Calculations on the reaction O-H* + Si3H8 → O-SiH(SiH3)2* + H2 on amorphous SiO2 surface with an OH density of 4.1 nm⁻² (in-plane cell area 1.45 nm², pressure of the gas 10 Pa) with transition-state theory on optB88-vdW//r2SCAN+rVV10 (remark: r2SCAN+rVV10 missed its lab check on sticking probabilities; one patch of a glass that a learned potential made; the slab has a lower form) yield an Arrhenius activation energy of the surface reaction starting from the adsorbed state at 250 °C of 1.50 eV, a log10(k/s⁻¹) from the adsorbed state at 250 °C of -2.7, a base-10 logarithm of the reverse rate coefficient in s⁻¹ at 250 °C of -10.4 and a decadic logarithm of the reaction probability per incident molecule at 250 °C of -12.3.